Formula  Symmetry  Theory  Debye temperature from elastic constants [K]
Ba2OI2  No. 72  MACE-MPA-0 (machine-learned potential)  145.1